Simulation summary

crystal & space group & case & functional & C13 [GPa] & C33 [GPa] & C44 [GPa] & Hill-averaged Poisson ratio & longitudinal acoustic velocity (polycrystalline average) [km/s] & polycrystalline transverse sound velocity [km/s] \\
\hline
Sc2SbSe & R-3m, no. 166 & - & DFT (r2SCAN) & 55.33 & 123.6 & 62.72 & 0.244 & 5.139 & 2.992 \\
ordered Cs0.5K0.5CaAs & P4mm, no. 99 & - & LDA+SOC & 18.23 & 41.62 & 3.42 & 0.339 & 3.328 & 1.641 \\
MgPt2Al & P4/mmm, no. 123 & - & DFT (r2SCAN) & 129.6 & 223.1 & 81.89 & 0.311 & 4.561 & 2.389 \\
Mg2TiPb & P4/mmm, no. 123 & at the lattice parameters of Mg2TiHg & SG4 & 50.90 & 148.5 & 62.70 & 0.246 & 4.917 & 2.855 \\